formula & space group & method & κ$_{C}$/(κ$_{P}$ + κ$_{C}$) at 600 K (phonon BTE, HSE06) [%] & κ$_{ph}$ anisotropy ratio (max/min, 600 K, HSE06-BTE) & lowest directional lattice thermal conductivity at 600 K from the Boltzmann transport equation with HSE06 [W/m·K] & mean ratio of phonon linewidth to phonon frequency at 600 K from the Boltzmann equation with HSE06 force constants [%] & HSE06 lattice thermal conductivity κ$_{lat}$ at 600 K, averaged over x, y and z [W/m·K] \\
\hline
Mg6TiO8 & Fm-3m & Boltzmann equation in the hybrid HSE06 & 17.78 & 1.00 & 5.71 & 3.95 & 5.71 \\